crystal  case  method  remark  reaction energy per molecule (from the uncoated surface and the gas, negative if favourable) [eV]  reaction energy per area (from the uncoated surface and the gas, negative if favourable) [eV/nm²]  work function of the uncoated surface [eV]
clean copper (111) surface  ordered monolayer of the amine C10H6F17N (R-NH2 → RNH2*, R = 1H,1H,2H,2H-perfluorodecyl), 3.64 × 10¹⁴ molecules/cm², 2 per cell  rev-vdW-DF2  not checked against measurements  -1.27  -4.6  5.05